With HSE, we obtain for YSiGe in P-6m2, #187 (P-6m2-type order, 100% pairs of dissimilar atoms) (remark: doubtful: it includes the strain energy of another functional's geometry) an energy per atom referenced to the P6/mmm atomic arrangement of 5.886 meV per atom.